DFT results

Within r2SCAN+rVV10, the reaction AlHMe2 → AlMe2* + H* (AlHMe2 = hydridodimethylaluminium) at a full inhibitor layer of butanethiol (bound by BuSH → C4H9S* + ½ H2; 6.1 per nm²), less one molecule per cell, on Cu(111) (clean surface) (1.48 nm² cell) is found to have a reacting Al-H distance at the transition state of 1.98 Å, a reacting Al-Cu distance at the transition state of 3.26 Å and a reacting H-Cu distance at the transition state of 1.68 Å.